With DFT-HSE06, we obtain for monoclinic Cl4 Nb1 O1 Tl1 [C2] a calculated band gap Eg of 2.6 eV.
With DFT-HSE06, we obtain for tetragonal Ag1 Ba2 In1 O4 [P4/mmm] a calculated band gap Eg of 2.5 eV.